Compound; Symmetry; Case; Method; Remark; Result
Zn at the Σ5 (001) twist grain boundary in fcc Rh; -; one solute atom per 0.72 nm²; DFT (PBEsol); only its sign in r2SCAN was checked against measurements; Rice-Wang change in the work of separation per solute atom (negative if embrittling) (solute at its most stable site on either fracture surface) -0.43 eV
Si(100)-(2×1):H with H–Si–Si–H dimers; -; "F atom (bonded to Si of the surface; one of 2 alike) of reacted SF4 (split into F2S (on Si) and 2 × F (on Si)), coverage 0.85 per nm²"; HSE06 ΔSCF on r2SCAN+rVV10 geometries; "its lab check passed, but had no case like this; other products may be lower"; core-level F 1s binding energy (from the vacuum level of the adsorbate-free surface, calibrated to one measured line) 690.13 eV
hydroxylated (101) face of α-cristobalite (SiO₂) bearing 4.9 Q³ silanols per nm²; -; "etch step (*O)3Sn(OH) + HF(g) → (*O)3SnF + H2O(g) (HF replacing OH; Sn in place of the reacting Si atom), 1.63 nm² cell"; HSE06-D3(BJ)//r2SCAN+rVV10 with a ωB97M-V cluster correction; not checked against measurements; "reaction energy (from the separated reactants to the separated products) -0.11 eV; reaction energy (from the separated reactants to the adsorbed products, before desorption) -0.80 eV; desorption energy of the gaseous product 0.69 eV"
amorphous InGaZnO4 (cooled at 3 K/ps); -; "O atom (bonded to 1 In, 1 Ga and 1 Zn; 3.08 Å from the defect) at an O vacancy holding one H (charge -1; as H on metal; the missing O was bonded to 1 In, 1 Ga and 2 Zn; nearest metals Ga at 1.2 Å, Ga at 1.7 Å, Ga at 2.8 Å, Zn at 3.0 Å and In at 3.3 Å)"; r2SCAN meta-GGA; "not checked against measurements; a learned potential made the glass; it may ionize in a larger cell; metals trap two of the electrons, and in HSE06 such forms are almost never as stable as charge +1; without the cell's charged background, about 0.2 eV higher per unit of positive charge; with the core hole its sign may differ"; "initial-state O 1s binding-energy shift (relative to its element's mean in the defect-free film) -0.47 eV; initial-state O 1s binding-energy shift (relative to the same atom without the defect) -0.23 eV"
gas-phase dissociation CrO2Me2⁻ → Cr(O)Me2⁻ + O; -; -; ωB97M-V//ωB97X-D3(BJ); "not checked against measurements; unsure, as CCSD(T) disagrees; the double hybrid and the other functionals disagree"; dissociation energy at 0 K 5.70 eV
NH₂/NH₃-terminated AlN(0001) (3:1, one ligand on every top Al) after NH₂-to-F exchange at 3.0 sites/nm²; -; 1.00 nm² cell; r2SCAN+rVV10; "from a provisional projection; the polar slab has an unscreened field"; "mean F-Al ICOHP (added F bonded to 1 Al) -7.06 eV; mean F-Al bond order ICOBI (added F bonded to 1 Al) 0.54"
monoclinic HfO2; P21/c; Hg on Hf's site, net spin 1 μB at charge -1 and 0 μB at charge -2; r2SCAN + one-dimensional multiphonon theory with HSE06 coupling; "the host also self-traps holes; from an extrapolated curve; other routes probably dominate; near or past the s-wave limit, so it only shows fast capture; depends on where the coupling is taken; such values missed their lab check badly, and real capture can be far faster"; direct multiphonon capture cross-section at 300 K (hole capture at charge -2) 3.6e-14 cm²
gaseous RhCp(NMe3); -; name: (cyclopentadienyl)(trimethylamine)rhodium; ωB97M-V//ωB97X-D3(BJ); "not checked against measurements; a ground state's spin is unsure; the ion is at best metastable; a dipole-bound anion wouldn't show in this basis"; adiabatic electron affinity -0.07 eV
In-Ga-Zn oxide (amorphous, 2:1:2 metal atomic ratio); -; "O atom (bonded to 3 In and 1 Zn; 2.68 Å from the defect) at interstitial H (charge -1; as H on metal; nearest metals In at 1.9 Å, In at 2.0 Å, Zn at 3.1 Å, Zn at 3.2 Å and In at 3.3 Å)"; LAK on r2SCAN geometries; "such values missed their lab check; a learned potential made the glass; the structure isn't a minimum in HSE06; usually not the lowest form at this charge"; quadrupole coupling C_Q of ¹⁷O 3.71 MHz
Cu₂O(100) representing native copper oxide (bridging OH density 5.6 nm⁻²) versus a-SiO₂ (OH density 4.1 nm⁻²); -; initial uptake of dicarbonyl(cyclopentadienyl)cobalt with no inhibitor, precursor at 10 Pa; transition-state theory on r2SCAN+rVV10 (no better than guessing on published processes); "this method missed its lab check on sticking probabilities; first steps on ideal surfaces, not a film's selectivity; one patch of a glass that a learned potential made; the slab has a lower form; this approach missed its lab check on selectivity; uptake on SiO2 may be too low; uptake on oxidised Cu may be too low"; "log10 of the uptake rate on oxidised Cu over that on SiO2 (150 °C) 7.1; log10 of the uptake rate on oxidised Cu over that on SiO2 (250 °C) 5.6; log10 of the uptake rate on oxidised Cu over that on SiO2 (350 °C) 4.5"
WSi2; I4/mmm; free-standing 2.27 nm thick (110) film, 10 atomic layers, 300 K, current along [1-1-1], by projection on atomic spheres; r2SCAN meta-GGA; -; "share of the ballistic conductance (layer 1 from the top, W/Si) 27.3 %; share of the ballistic conductance (layer 2 from the top, W/Si) 7.5 %; share of the ballistic conductance (layer 3 from the top, W/Si) 6.0 %; share of the ballistic conductance (layer 4 from the top, W/Si) 5.0 %; share of the ballistic conductance (layer 5 from the top, W/Si) 4.1 %"
In-Ga-Zn oxide (amorphous, 1:1:2 metal atomic ratio); -; "O atom (bonded to 2 Ga and 1 Zn; 3.86 Å from the defect) at interstitial H (charge -1; as a hydroxyl; nearest metals Zn at 2.4 Å, Zn at 2.5 Å, In at 2.7 Å, Zn at 2.8 Å and Zn at 3.3 Å)"; LAK on r2SCAN geometries; "such values missed their lab check; a learned potential made the glass; metals trap two of the electrons, and in HSE06 such forms are almost never as stable as charge +1; includes a lasting rearrangement of the glass"; quadrupole coupling C_Q of ¹⁷O 5.08 MHz
Ru(0001), with a full layer of H in fcc hollows; -; "O atom (in HO4Ru; bonded to H and Ru) of reacted RuO4 (turned into HO4Ru (with H from the slab, on Ru)), coverage 0.99 per nm²"; r2SCAN+rVV10; other products may be lower; "bond length O-H 0.97 Å; bond length O-Ru 1.88 Å; height above the adsorbate-free surface's top heavy atom 3.6 Å"
the reaction CH3I* → CH3* + I* on Ni-terminated δ-Ni2Si(100) (axes b < a < c); -; -; harmonic transition-state theory on r2SCAN+rVV10//rev-vdW-DF2; the same calculation in rev-vdW-DF2 missed its lab check on barriers; "log10 of the forward rate constant in s⁻¹ (200 °C) 7.4; log10 of the forward rate constant in s⁻¹ (300 °C) 8.3; log10 of the forward rate constant in s⁻¹ (400 °C) 9.0; log10 of the backward rate constant in s⁻¹ (300 °C, per site at unit coverages) -3.2; log10 of the reaction probability per collision from the gas (300 °C) 0.0"
O-covered Ir(111) (0.25 ML, fcc sites, 2×2); -; "Br atom (bonded to H, and to Ir of the surface; donating an H bond to O) of intact adsorbed HBr, coverage 0.98 per nm²"; PBEsol ΔSCF on r2SCAN+rVV10 geometries; at best metastable, as a reacted form is lower; core-level Br 3d5/2 binding energy (from the Fermi level, calibrated to one measured line) 70.20 eV
second transition state in the aqueous cleavage of the Si-N bond of Si(OSiH3)3-NHSiH3 (a cluster model of silicon oxynitride) by F⁻; -; "3 further explicit waters, etchant at 1 mol/L, associative path; at this point: 2 H transfers"; B3LYP-D4/C-PCM; -; "Si-N distance (bond to the leaving group) 1.813 Å; magnitude of the imaginary frequency 1060 cm-1"
gas-phase reaction Al2(CH3CH2CH2CH2)2(CH3)4 → 2 Al(CH3CH2CH2CH2)(CH3)2; -; -; RPBE//PBE0-D3(BJ); not checked against measurements; dissociation enthalpy at 298 K 35.3 kJ/mol
c-CH₂CH₂CH₂CHCHCH/Mo(110); -; -; rev-vdW-DF2; -; "net Bader charge on the adsorbate -0.93 e; work function change on adsorption (one adsorbate per 1.12 nm²) -0.75 eV; highest harmonic wavenumber of the adsorbate 2966 cm-1"
one Mg atom on a defect-free, freestanding hexagonal SiO₂ bilayer; -; -; HSE06+rVV10 on r2SCAN+rVV10 geometries; not checked against measurements; barrier to pass through the sheet from where it lands 1.33 eV
gaseous InO⁻; -; singlet, anion of: indium monoxide; ωB97X-D3(BJ); -; "Hirshfeld charge on the In atom -0.25 e; Hirshfeld charge on the O atom -0.75 e"
gaseous InH2Ph; -; name: dihydrido(phenyl)indium; binary-encounter-Bethe (BEB) theory on Hartree-Fock orbitals with an ωB97M-V threshold; not checked against measurements; "total electron-impact ionization cross section at 10 eV 0.321 Å²; total electron-impact ionization cross section at 12 eV 1.37 Å²; total electron-impact ionization cross section at 15 eV 3.33 Å²; total electron-impact ionization cross section at 20 eV 6.95 Å²; total electron-impact ionization cross section at 30 eV 12.1 Å²; total electron-impact ionization cross section at 50 eV 16.4 Å²"
gas-phase dissociative ionization e⁻ + Hf(NEtMe)2 → Hf(NEtMe)⁺ + NEtMe + 2 e⁻; -; -; ωB97M-V//ωB97X-D3(BJ); not checked against measurements; thermochemical threshold energy at 0 K 9.59 eV
F in place of one Ir atom 2.3 Å below the Al/Ir-terminated IrAl(110) surface; -; F relaxes off the site; r2SCAN+rVV10 on rescaled rev-vdW-DF2 geometries; the same calculation in rev-vdW-DF2 missed its lab check on pure metals; "substitution energy (F taken from gaseous HF minus ½ H2, Ir returned to solid Ir) 2.40 eV; segregation energy (from the like site 4.4 Å deep, negative if this site is favored) -0.60 eV"
lone Al adatom at a square-microfaceted A step on Pt(111); -; -; r2SCAN+rVV10; "this method missed its lab check on barriers; the slab's magnetism may be an artefact"; "hopping barrier on the upper terrace 0.258 eV; hopping barrier along the step's foot 0.793 eV; barrier for descending the step by a hop, from its upper edge 0.487 eV; Ehrlich-Schwoebel barrier by a hop (descent saddle less terrace saddle) 0.185 eV; barrier for descending the step by exchange, from its upper edge 0.247 eV; Ehrlich-Schwoebel barrier by exchange (descent saddle less terrace saddle) -0.055 eV"